Al2CuMg in Cmcm | DFT (LDA) | near-Fermi-level density of states (DOS, window half-width ≈ 0.4 eV): 0.263 states/eV per atom
Hf5ZrC6 in C2/m | DFT-PBE | near-Fermi-level density of states (DOS, window half-width ≈ 0.4 eV): 0.149 states/eV per atom
Ag2Au in Cm | r²SCAN+D3(BJ) | near-Fermi-level density of states (DOS, window half-width ≈ 0.4 eV): 0.245 states/eV per atom
InTi2C MAX phase, neutral C vacancy defect, 32-atom cell | DFT-PBEsol | near-Fermi-level density of states (DOS, window half-width ≈ 0.4 eV): 0.474 states/eV per atom
ordered Hf0.5Zr0.5W0.5Mo1.5 in R3m, Fe substituting for Mo, 1 in 12 | DFT-PBEsol | near-Fermi-level density of states (DOS, window half-width ≈ 0.4 eV): 0.637 states/eV per atom | spin polarisation of the electronic states near the Fermi level: 3.49 % | net spin magnetic moment per cell: 0.565 μB
rhodium, neutral native Rh interstitial, 27-atom cell | DFT-PBEsol | near-Fermi-level density of states (DOS, window half-width ≈ 0.4 eV): 1.281 states/eV per atom
beta-lithium aluminide | optB88-vdW | near-Fermi-level density of states (DOS, window half-width ≈ 0.4 eV): 0.155 states/eV per atom
Si2CGe in P3m1, Bi substituting for Ge, 1 in 9 | DFT (LDA) | near-Fermi-level density of states (DOS, window half-width ≈ 0.4 eV): 0.268 states/eV per atom
SnGeSi3 in R3m, P substituting for Si (site 2 of 6), 1 in 18 | r²SCAN+SOC (remark: doubtful) | near-Fermi-level density of states (DOS, window half-width ≈ 0.4 eV): 0.130 states/eV per atom
antifluorite diberyllium boride, Al substituting for Be, 1 in 32 | DFT-r2SCAN | near-Fermi-level density of states (DOS, window half-width ≈ 0.4 eV): 0.242 states/eV per atom
Co3Ti3Ge2Si in P-6 | DFT-PBEsol | near-Fermi-level density of states (DOS, window half-width ≈ 0.4 eV): 0.751 states/eV per atom
SnIn3 in Fm-3m | PBE+D3 (remark: doubtful) | near-Fermi-level density of states (DOS, window half-width ≈ 0.4 eV): 0.444 states/eV per atom
ZnCuO2 in R3m, In substituting for Zn, 25% In | DFT-r2SCAN | near-Fermi-level density of states (DOS, window half-width ≈ 0.4 eV): 0.463 states/eV per atom
C15 Fe2Hf in Fd-3m, Pt substituting for Fe, 1 in 16 | DFT-PBEsol | near-Fermi-level density of states (DOS, window half-width ≈ 0.4 eV): 0.872 states/eV per atom | spin polarisation of the electronic states near the Fermi level: -19.39 % | net spin magnetic moment per cell: 25.01 μB | max. atomic spin moment m_s: 1.913 μB
VTiHf2N4 in P2/m, Bi substituting for vanadium, 1 in 4 | DFT-PBEsol | near-Fermi-level density of states (DOS, window half-width ≈ 0.4 eV): 0.374 states/eV per atom | spin polarisation of the electronic states near the Fermi level: -1.40 % | net spin magnetic moment per cell: 1.585 μB | max. atomic spin moment m_s: 1.676 μB
Rh3Hf3SiGe2 in P-6 | DFT (LDA) | near-Fermi-level density of states (DOS, window half-width ≈ 0.4 eV): 0.560 states/eV per atom